{"compound": "Cd4SSe3", "space_group": "#156", "method": "r2SCAN meta-GGA", "lowest optical phonon frequency at Γ (imaginary shown as negative) [cm^-1]": 28.34}
{"compound": "RuAl2", "space_group": "#139", "system": "at 20 GPa", "method": "PET-OMat-S (machine-learned potential)", "lowest optical phonon frequency at Γ (imaginary shown as negative) [cm^-1]": 294.8}
{"compound": "Pb2HfZrO6", "space_group": "#123", "system": "at 16 GPa", "method": "MACE-MPA-0 (machine-learned potential)", "lowest optical phonon frequency at Γ (imaginary shown as negative) [cm^-1]": -119.3}
{"compound": "delta-tungsten mononitride", "space_group": "#187", "method": "DFT (PBEsol)", "lowest optical phonon frequency at Γ (imaginary shown as negative) [cm^-1]": 480.6}
{"compound": "VTi3Si2Ge2", "space_group": "#6", "method": "PET-OMAD-S (machine-learned potential)", "lowest optical phonon frequency at Γ (imaginary shown as negative) [cm^-1]": 141.5}
{"compound": "MnPtPd2Ni4", "space_group": "Pmmm", "method": "MACE-MPA-0 (machine-learned potential)", "lowest optical phonon frequency at Γ (imaginary shown as negative) [cm^-1]": 96.44}
{"compound": "Sb2STe2", "space_group": "#160", "method": "PBEsol+D3(BJ)", "lowest optical phonon frequency at Γ (imaginary shown as negative) [cm^-1]": 56.50}
{"compound": "fluorite-type copper dialuminide", "method": "DFT (PBE)", "lowest optical phonon frequency at Γ (imaginary shown as negative) [cm^-1]": 255.8}
{"compound": "GeHfO4", "space_group": "#65", "method": "DFT (PBE)", "lowest optical phonon frequency at Γ (imaginary shown as negative) [cm^-1]": 138.1, "orientationally averaged electronic relative permittivity εr,∞": 4.709}
{"compound": "GeCdZn4O6", "space_group": "#146", "method": "CHGNet 0.3.0 (machine-learned potential)", "lowest optical phonon frequency at Γ (imaginary shown as negative) [cm^-1]": 53.60}
{"compound": "Sn2HgSeTe2", "space_group": "#156", "method": "DFT (PBE)", "lowest optical phonon frequency at Γ (imaginary shown as negative) [cm^-1]": 36.96}
{"compound": "GeSiO4", "space_group": "Pmn21", "system": "+3% shear strain between [001] and [100]", "method": "DFT (PBEsol)", "lowest optical phonon frequency at Γ (imaginary shown as negative) [cm^-1]": 177.3}
{"compound": "Li2CuBi", "space_group": "#225", "method": "DFT-LDA", "lowest optical phonon frequency at Γ (imaginary shown as negative) [cm^-1]": 48.81}
{"compound": "Th2Ag", "space_group": "#140", "system": "on the lattice of Th2Cu", "method": "r2SCAN meta-GGA", "lowest optical phonon frequency at Γ (imaginary shown as negative) [cm^-1]": 65.69}
{"compound": "CaCdCl4", "system": "2D sheet", "method": "DFT (PBE)", "lowest optical phonon frequency at Γ (imaginary shown as negative) [cm^-1]": 53.84}
{"compound": "Sn2TiSiO8", "space_group": "#35", "method": "rigid-ion Morse (force field)", "lowest optical phonon frequency at Γ (imaginary shown as negative) [cm^-1]": 180.0}
{"compound": "LiSrGaP2", "space_group": "#119", "system": "-1% uniaxial strain along [110]", "method": "DFT (PBEsol)", "lowest optical phonon frequency at Γ (imaginary shown as negative) [cm^-1]": 78.87}
{"compound": "SnGe4Si", "space_group": "#156", "system": "-1.5% biaxial strain in the (11-20) plane", "method": "MACE-MPA-0 (machine-learned potential)", "lowest optical phonon frequency at Γ (imaginary shown as negative) [cm^-1]": 51.27}
{"compound": "trinickel aluminide", "space_group": "#225", "method": "DFT (PBEsol)", "lowest optical phonon frequency at Γ (imaginary shown as negative) [cm^-1]": 190.2}
{"compound": "YScGaN3", "space_group": "#156", "method": "PET-OMat-S (machine-learned potential)", "lowest optical phonon frequency at Γ (imaginary shown as negative) [cm^-1]": 76.72}
{"compound": "MgAg2In", "space_group": "Fm-3m", "method": "DFT (PBEsol)", "lowest optical phonon frequency at Γ (imaginary shown as negative) [cm^-1]": 86.15}
{"compound": "BiVSe4", "space_group": "#11", "system": "started as P21", "method": "PET-OMat-S (machine-learned potential)", "lowest optical phonon frequency at Γ (imaginary shown as negative) [cm^-1]": 11.34}
{"compound": "Ir2Pt3PdSi3", "space_group": "#38", "method": "MACE-MPA-0 (machine-learned potential)", "lowest optical phonon frequency at Γ (imaginary shown as negative) [cm^-1]": 37.33}
{"compound": "NiAgIn", "space_group": "#156", "method": "SevenNet-l3i5 (machine-learned potential)", "lowest optical phonon frequency at Γ (imaginary shown as negative) [cm^-1]": -33.00}
{"compound": "Mo3CoPt2Si3", "space_group": "#156", "method": "PET-OMat-S (machine-learned potential)", "lowest optical phonon frequency at Γ (imaginary shown as negative) [cm^-1]": 48.24}
{"compound": "YScB2S6", "space_group": "#148", "method": "PET-OMat-S+D3(BJ) (machine-learned potential)", "lowest optical phonon frequency at Γ (imaginary shown as negative) [cm^-1]": 51.53}
{"compound": "K2PtCl6-type rubidium hexachlorotitanate(IV)", "method": "DFT (PBEsol)", "lowest optical phonon frequency at Γ (imaginary shown as negative) [cm^-1]": 42.91}
{"compound": "cubic perovskite potassium trifluoronickelate", "system": "+0.75% biaxial strain in the (001) plane", "method": "PBEsol+U", "remark": "not the ground state", "lowest optical phonon frequency at Γ (imaginary shown as negative) [cm^-1]": 142.4}
{"compound": "rock-salt NbC", "space_group": "Fm-3m", "system": "+0.8% biaxial strain in the (001) plane", "method": "DFT (PBE)", "lowest optical phonon frequency at Γ (imaginary shown as negative) [cm^-1]": 491.6}
{"compound": "In8Se7S", "space_group": "#6", "method": "PET-OMAD-S+D3(BJ) (machine-learned potential)", "lowest optical phonon frequency at Γ (imaginary shown as negative) [cm^-1]": 23.11}
{"compound": "CdZnSeTe", "space_group": "#160", "system": "-1.6% biaxial strain in the (0001) plane", "method": "DFT (PBE)", "lowest optical phonon frequency at Γ (imaginary shown as negative) [cm^-1]": 38.63}
{"compound": "2H-germanium", "method": "optB86b-vdW", "remark": "doubtful: the k-mesh, or the interpolation on it, may be too coarse", "lowest optical phonon frequency at Γ (imaginary shown as negative) [cm^-1]": 46.13}